First-principles data

With r²SCAN+rVV10, we obtain for a surface Ir atom (bonded to H and 9 Ir; level with the adsorbate-free surface's top heavy atom; one of 2 alike) beside reacted SiH2(NHtBu)2 (split into C8H20N2Si (on Ir) and 2 × H (on Ir)) on pristine iridium (111) substrate (adsorbed at an areal density of 0.63/nm²) (remark: other products may be lower) a bond length Ir-H of 1.88 Å, a shortest bond length Ir-Ir of 2.67 Å and a longest bond length Ir-Ir of 2.76 Å.